According to PBE, InNaO [No. 123] has a density of 4.883 g/cc, a mean nearest-neighbour (NN) spacing of 2.302 angstrom, a cell parameter a of 3.411 angstrom, a lattice constant c of 4.494 angstrom and a Na-site bond length averaged over the 2 nearest neighbours of 2.412 angstrom.
Experiment gives HfO2 (phase not stated) a density of 10.108 g/cm³ (X-ray diffraction). At the PBEsol level, rutile hafnium oxide [No. 136] shows a density of 9.455 g/cc, a mean nearest-neighbour (NN) spacing of 2.075 angstrom, a cell parameter a of 4.807 angstrom, a lattice constant c of 3.200 angstrom and a minimum distance from Hf to any other atom of 2.075 angstrom.
At the PBE level, LiBS2 (lithium metathioborate) [No. 122] shows a density of 2.270 g/cc, a mean nearest-neighbour (NN) spacing of 2.067 angstrom, a cell parameter a of 5.390 angstrom, a lattice constant c of 8.246 angstrom and a Li-site bond length averaged over the 4 nearest neighbours of 2.433 angstrom.
At the PBEsol level, GaAlNP [No. 156] shows a density of 3.914 g/cc, a mean nearest-neighbour (NN) spacing of 2.058 angstrom, a cell parameter a of 3.459 angstrom, a lattice constant c of 5.801 angstrom and a P-site bond length averaged over the 4 nearest neighbours of 2.272 angstrom.
According to PBE, LiO4I [No. 88] has a density of 3.664 g/cc, a cell parameter a of 4.711 angstrom and a Li-site bond length averaged over the 8 nearest neighbours of 2.693 angstrom.
According to PBE, MgCd2TeO6 [No. 225] has a density of 6.444 g/cc, a mean nearest-neighbour (NN) spacing of 2.101 angstrom, a cell parameter a of 7.869 angstrom and a Cd-site bond length averaged over the 12 nearest neighbours of 2.783 angstrom.
At the PBE level, ordered SnSe0.5Te0.5 [No. 166] shows a density of 6.090 g/cc, a mean nearest-neighbour (NN) spacing of 3.084 angstrom, a cell parameter a of 4.411 angstrom, a lattice constant c of 21.55 angstrom and a Sn-site bond length averaged over the 6 nearest neighbours of 3.118 angstrom.
At the PBEsol level, Nd2Ti2O5Se [No. 123] shows a density of 6.529 g/cc, a mean nearest-neighbour (NN) spacing of 2.156 angstrom, a cell parameter a of 3.937 angstrom, a lattice constant c of 8.911 angstrom and a Nd-site bond distance averaged over the first neighbor shell of 2.744 angstrom.